{"formula": "beta-silicon nitride", "sg": "P63/m", "case": "Hf replacing Si (Hf_Si), charge state 0, defect concentration 1×10²⁰ cm⁻³, orientational average", "xc": "HSE06 (partly with r2SCAN force constants) + T-matrix and Boltzmann transport", "remark": "the same calculation in r2SCAN missed its lab check; this method makes the pure crystal's conductivity far too high", "phonon thermal conductivity at 300 K with the defect's mass mismatch but unchanged force constants [W/(m·K)]": 69.1, "lattice thermal conductivity κL at 300 K including only the force-constant perturbation of the defect [W/(m·K)]": 96.9}
{"formula": "rhombohedral yttrium oxyfluoride", "case": "B replacing O (B_O)", "xc": "DD-RSH-CAM", "remark": "the host's gap may be too wide", "(3−/2−) level relative to the valence band maximum [eV]": 7.04, "(3−/2−) level's depth below the conduction band minimum [eV]": 1.49}
{"formula": "non-crystalline In-Zn oxide of metal composition In:Zn = 1:1", "case": "O atom (bonded to 1 In and 3 Zn; 3.51 Å from the defect) at interstitial H (charge -1; as a hydroxyl; nearest metals In at 2.3 Å, In at 2.7 Å, Zn at 2.8 Å, In at 2.8 Å and Zn at 3.0 Å)", "xc": "r2SCAN", "remark": "such values missed their lab check; a learned potential made the glass; it may ionize in a larger cell; metals trap two of the electrons, and in HSE06 such forms are almost never as stable as charge +1; includes a lasting rearrangement of the glass", "¹⁷O quadrupolar coupling constant C_Q [MHz]": 1.76, "quadrupolar asymmetry parameter ηQ": 0.76}
{"formula": "the reaction SiH2I2* → SiHI2* + H* on Si-terminated C54-TiSi2(111) precovered with 17.6 Ti per nm²", "case": "1.36 nm² cell", "xc": "optB88-vdW//rev-vdW-DF2", "remark": "the same calculation in rev-vdW-DF2 missed its lab check on clean surfaces' barriers; no saddle, as the path falls straight to the products; a reactant or product has no intact minimum; further bonds break past the saddle", "maximum energy along the proposed reaction path, relative to the gas-phase reactant [eV]": -4.56}
{"formula": "the gas-phase dissociative ionization e⁻ + SeMeCl → SeMe⁺ + Cl + 2 e⁻", "xc": "PBE0-D3(BJ)//ωB97X-D3(BJ)", "remark": "not checked against measurements", "thermochemical onset at 0 K [eV]": 11.46}
{"formula": "amorphous indium gallium zinc oxide (In:Ga:Zn = 1:4:1 in atomic ratio) with interstitial hydrogen", "case": "charge: -1, H–Ga bond: 1.57 Å, nearest O to H: 2.34 Å", "xc": "r2SCAN", "remark": "a learned potential made the glass; this method's wavenumbers just missed their lab check", "highest hydrogen mode frequency, harmonic [cm^-1]": 1852, "q_Bader(H) [e]": -0.41}
{"formula": "isolated C⁰–Cs⁰ atom pair", "case": "energetically most favorable electronic state identified", "xc": "scalar-relativistic r2SCAN", "energy gap between the two lowest electronic configurations found at 0.9 Å [eV]": 0.66, "energy gap between the two lowest electronic configurations found at 1 Å [eV]": 0.39, "energy gap between the two lowest electronic configurations found at 1.1 Å [eV]": 0.88, "energy gap between the two lowest electronic configurations found at 1.8 Å [eV]": 0.56, "energy gap between the two lowest electronic configurations found at 2 Å [eV]": 0.25}
{"formula": "amorphous InGaZnO4 (cooled at 3 K/ps)", "case": "Ga atom (bonded to 4 O; 3.90 Å from the defect) at interstitial H (charge -1; as a hydroxyl; nearest metals Ga at 2.5 Å, Zn at 2.5 Å, In at 2.6 Å, In at 2.6 Å and Zn at 3.3 Å)", "xc": "LAK on r2SCAN geometries", "remark": "such values missed their lab check; a learned potential made the glass; it may ionize in a larger cell; metals trap two of the electrons, and in HSE06 such forms are almost never as stable as charge +1", "quadrupole interaction constant C_Q of the ⁷¹Ga nucleus [MHz]": 18.1}
{"formula": "aqueous equilibrium [CrO3F]⁻ + HF ⇌ [CrO2F2(OH)]⁻", "xc": "ωB97M-V/SMD//B3LYP-D4 with 12 explicit outer waters plus a DLPNO-CCSD(T) correction found without them", "remark": "not checked against measurements, and ωB97M-V/SMD's mean absolute error on binding constants is 1.8 log units; a large T1 diagnostic", "log_10 K (25 °C)": -13.9}
{"formula": "oxidative addition reaction PtCl2(CO) + HCl → PtHCl3(CO) in the gas phase", "xc": "ωB97M-V//ωB97X-D3(BJ)", "κ_Eckart (highest TS, 100 °C)": 1.3, "κ_Eckart (highest TS, 200 °C)": 1.2, "κ_Eckart (highest TS, 300 °C)": 1.1, "κ_Eckart (highest TS, 400 °C)": 1.1}
{"formula": "F-transfer step from adsorbed SiF2 to the Mo(110) surface, SiF2* → SiF* + F*", "xc": "r2SCAN+rVV10//rev-vdW-DF2", "remark": "the same calculation in rev-vdW-DF2 missed its lab check", "activation energy from the adsorbed reactant [eV]": 0.34, "transition-state level on the energy profile, with the gas-phase reactant as zero [eV]": -2.55}
{"formula": "slab model of the orthorhombic Pca21 HfO2 (111) surface (free-standing, 5 cation layers)", "case": "polar c axis, OH⁻ groups added to the positive face and H⁺ ions to the negative face, 1 of each per 45 Å² surface cell", "xc": "r2SCAN+rVV10", "remark": "not checked against measurements", "average cation–OH bond length for 2-fold coordinated OH on the positive polar surface [Å]": 2.25, "average net Bader charge of 2-fold cation-coordinated OH at the positive polar surface [e]": -0.69}
{"formula": "copper dialuminide", "sg": "I4/mcm", "case": "C_i migration", "xc": "r2SCAN", "remark": "not checked against measurements", "classical migration barrier in the [001] direction (no zero-point correction) [eV]": 0.87, "zero-point-corrected activation energy for migration in the [001] direction [eV]": 0.84}
{"formula": "(01-12)-oriented InF3 surface", "case": "reaction InBr2* + F* + HBr(g) → InBr3* + HF(g) at a top In atom (originally bonded to 6 F), surface unit cell of 1.17 nm²", "xc": "r2SCAN+rVV10", "remark": "not checked against measurements; a state may be metastable", "ΔE of ligand uptake [eV]": 0.02}
{"formula": "polar orthorhombic (Pca21) HfO2 with Be on 3.12% of the cation sites and compensating vacancies on 1.56% of the O sites", "case": "(001) growth plane, -2% biaxial strain, disorder represented by a single quasi-random Hf31BeO63 supercell", "xc": "PBEsol", "remark": "not checked against measurements", "a-axis length [Å]": 5.125, "b lattice parameter [Å]": 4.932, "c-axis lattice constant [Å]": 5.102}
{"formula": "aqueous cleavage of the Si-N bond of SiF3-NHSiH3 (a cluster model of silicon nitride) by acetic acid", "case": "3 additional explicit water molecules, 1 M etchant, associative mechanism", "xc": "LC-ωPBE-D3(BJ)/SMD//B3LYP-D4", "remark": "this method missed its lab check; the change with temperature is unreliable; ωB97M-V's Si-N barriers are far below those from measured etch rates", "log10 of the pseudo-first-order Eyring rate constant per bond in s⁻¹ at 80 °C and 1 mol/L etchant": 5.5}
{"formula": "MgNi6Ge6", "sg": "P6/mmm", "case": "geometry optimized at the r²SCAN level", "xc": "HSE06 + Boltzmann transport with a constant mean free path", "remark": "the same calculation in r2SCAN missed its lab check; so anisotropic that a polycrystal's value can lie far from the mean", "low-field Hall coefficient R0 for H ∥ a at T = 295 K [×10⁻¹⁰ m³/C]": -1.31, "low-field ordinary Hall coefficient RH at 295 K for B ∥ c [×10⁻¹⁰ m³/C]": -5.50, "direction-averaged ordinary low-field Hall coefficient RH at 295 K (negative for electrons) [×10⁻¹⁰ m³/C]": -2.71}
{"formula": "α-alumina", "sg": "R-3c", "case": "Ge-vacancy pair (Ge_Al–V_Al), charge +1, spin 3/2, about C3 symmetry, nucleus: Al with 6 O at 1.85 to 1.97 Å, 4.0 Å from the atom with the most spin, mean of 3 alike", "xc": "PBEsol on HSE06 geometries", "remark": "a state with opposed spins is lower; the ground state is unsure; the isotropic part lacks core polarization", "isotropic hyperfine parameter a for ²⁷Al [MHz]": 1.27, "axial part b of the aluminum-27 hyperfine interaction (A∥ = A_iso + 2b) [MHz]": 0.74}
{"formula": "SiH4 on acac-precovered Ir(111) (1.9 acac/nm²)", "case": "1.61 nm² cell, acac: acetylacetonate", "xc": "rev-vdW-DF2", "remark": "an adsorbed state may be short-lived; it may split as it lands", "intra-adsorbate Si–H bond length [Å]": 1.49}
{"formula": "one NH3 molecule on free-standing nanoporous graphene (one C6 ring removed, 6 pore-edge C atoms replaced by N)", "case": "at the saddle point for passage through the sheet", "xc": "r2SCAN+rVV10", "center-of-mass distance from the midplane of the sheet [Å]": 0.03, "centre-of-mass distance from the centre of the defect measured parallel to the sheet [Å]": 0.00, "acute angle between the line from the molecule's N to the mean of its H and the sheet's normal [degrees]": 0, "Bader charge of the molecule [e]": 0.18, "shortest H(molecule)–N(sheet) distance [Å]": 1.86, "longest N-H bond length in the molecule [Å]": 1.003}
{"formula": "Mg-Ta co-doped wurtzite AlN with 16.7% Mg and 8.33% Ta on the cation sites", "case": "(0001) growth plane, +3% biaxial strain, disorder represented by a single quasi-random Al36Mg8Ta4N48 supercell", "xc": "PBEsol", "remark": "not checked against measurements", "clamped static relative permittivity perpendicular to the c axis": 9.63, "c-axis static dielectric constant, strain-clamped": 12.73}
{"formula": "a shorted capacitor of polar (Pca21) Hf0.5Zr0.5O2 (001) between Mo(110) electrodes", "case": "8 cation planes thick, ordered alloy, bcc Mo strained to fit the film, abrupt single-domain model, polarization counted from cubic fluorite, with La in place of all the outermost cations and 1/2 O removed for each outermost cation at its top interface, polarized away from the top interface, at the interface that the polarization points away from", "xc": "r2SCAN+rVV10", "remark": "not checked against measurements; the film reconstructed here", "areal density of contacts between oxygen in the film and molybdenum in the electrode [per nm²]": 12.6, "minimum O(film)–Mo(electrode) interatomic distance d_min [Å]": 2.05, "average length of interfacial contacts between O atoms of the film and Mo atoms of the electrode [Å]": 2.14, "areal density of contacts between lanthanum in the film and molybdenum in the electrode [per nm²]": 30.3, "minimum La(film)–Mo(electrode) interatomic distance d_min [Å]": 3.17, "average length of interfacial contacts between La atoms of the film and Mo atoms of the electrode [Å]": 3.79}
{"formula": "dehydrated amorphous SiO2 with strained, exposed Si sites and 1.4 free OH/nm²", "case": "Si atom (bonded to 3 H and N) of intact adsorbed SiH3(NiPr2), at a coverage of 0.69/nm²", "xc": "HSE06 ΔSCF on r2SCAN+rVV10 geometries", "remark": "not checked against measurements; one small patch, and a learned potential made the glass; the surface is metastable, as it has a lower form; at best metastable, as a reacted form is lower", "Si 2p3/2 core-level shift with respect to gaseous SiH3(NiPr2) (its Si bound to 3 H and N) [eV]": 0.96}
{"formula": "gaseous Si(CH2Ph)F3", "case": "name: (benzyl)trifluorosilane", "xc": "PBE0-D3(BJ)//ωB97X-D3(BJ)", "remark": "not checked against measurements; the ion is at best metastable", "anion VDE [eV]": 1.55}